DFT results

thortveitite-type Sc2Ge2O7 by G₀W₀@r2SCAN (with r2SCAN's spin-orbit coupling added) -> theoretical minimum direct band gap (G0W0+SOC) 7.15 eV, theoretical Eg,dir − Eg (G0W0+SOC) 0.00 eV